Crystal & Case & Functional & Remark & Result \\
\hline
amorphous In-Zn-O with In:Zn = 1:2 & O atom (bonded to 1 In and 3 Zn; 3.70 Å from the defect) at an O vacancy holding one H (charge -1; as H on metal; the missing O was bonded to 1 In and 3 Zn; nearest metals Zn at 1.9 Å, Zn at 2.1 Å, In at 2.3 Å, Zn at 2.4 Å and Zn at 2.8 Å) & r²SCAN & not checked against measurements; a learned potential made the glass; it may ionize in a larger cell; metals trap two of the electrons, and in HSE06 such forms are almost never as stable as charge +1; without the cell's charged background, about 0.2 eV higher per unit of positive charge; with the core hole its sign may differ & ΔE$_B$(O 1s, initial state) with respect to the pristine-film O average 0.01 eV; O 1s binding energy shift in the initial-state approximation, relative to the same atom without the defect -0.15 eV \\
a 4-atom Sn cluster on bare NiAl(110) & lowest heaped or upright form & r²SCAN+rVV10 & - & r$_{min}$(Sn-Sn) within the cluster 2.90 angstrom; distance to the nearest surface Ni atom 2.48 angstrom; net Bader charge of the cluster 0.02 e; Hirshfeld net spin population N↑ − N↓ of the cluster 0.0 μB; E$_{adh}$, frozen free-cluster reference (positive = bound) 7.39 eV \\